Simulation summary

crystal & space group & system & method & computed direct gap E$_{g}$,dir [eV] & lab value \\
\hline
CoAlLi$_{2}$O$_{4}$ & P2/m, #10 & - & PBEsol & 0.986 & - \\
AlB3SbAs3 & Pm & - & HSE06 & 1.160 & - \\
Ga$_{2}$LiRbS$_{4}$ & I$\bar{4}$, #82 & +2% (100) biaxial strain & LDA & 2.159 & - \\
B1 burnt lime & - & +3% shear, axes [110] and [001] & DD-RSH-CAM & 7.356 & unstrained CaO (NaCl structure, Fm-3m): smallest direct gap 6.88 eV (2 K, at X) \\
Al$_{4}$NP$_{3}$ & Amm2, #38 & -0.75% (001) biaxial strain & HSE06 & 0.314 & - \\
ZnHgIn2F10 & P-1 & - & DD-r2SCANH & 7.031 & - \\
Mg$_{4}$RbPAs$_{2}$ & P4/mmm, #123 & - & HSE06 & 2.052 & - \\
Cd$_{2}$OS & P3m1, #156 & at p = 1 GPa & HSE06 & 0.545 & - \\